{"compound": "MoCa2O5", "space_group": "C2", "system": "pressurized to 9 GPa", "method": "HSE", "calculated bandgap energy [eV]": 4.45}
{"compound": "HfBa2Se4", "space_group": "I4/mmm", "method": "revM11", "calculated bandgap energy [eV]": 5.72}
{"compound": "B3As2Sb", "space_group": "P3m1", "system": "-2.25% biaxial strain in the (10-10) plane", "method": "evGW0@r2SCAN", "calculated bandgap energy [eV]": 1.07}
{"compound": "AuAs", "space_group": "Imma", "method": "HSE", "calculated bandgap energy [eV]": 0.00}
{"compound": "As2SSe2", "space_group": "C2/m", "measured": "As2SSe2 (amorphous): optical gap 1.62 eV (298 K, photon energy where absorption coefficient is about 8 cm-1, optical transmission)", "method": "r2SCAN+D3(BJ)", "calculated bandgap energy [eV]": 0.64}
{"compound": "SnLu2Se", "space_group": "R-3m", "method": "HSE", "calculated bandgap energy [eV]": 0.00}
{"compound": "NaAgHgGeSSe3", "space_group": "P1", "system": "+2% biaxial strain in the (010) plane", "method": "r²SCAN", "calculated bandgap energy [eV]": 0.60}
{"compound": "Ca4Li2PNSe2", "space_group": "I4/mmm", "method": "HSE", "calculated bandgap energy [eV]": 2.08}
{"compound": "ScGaIn2S6", "space_group": "Pm", "system": "on the lattice of ScGaBi2S6", "method": "v2-sregTM", "calculated bandgap energy [eV]": 1.75}
{"compound": "MgHf3N4", "space_group": "Pm-3m", "system": "+3.6% shear strain between [001] and [110]", "method": "DFT-LDA", "calculated bandgap energy [eV]": 0.00}
{"compound": "AlNb2Sb3", "space_group": "P-4m2", "method": "optB86b-vdW+SOC", "calculated bandgap energy [eV]": 0.00}
{"compound": "Cu2ScCaSi2", "space_group": "P-3m1", "method": "vdW-DF3-opt2", "calculated bandgap energy [eV]": 0.00}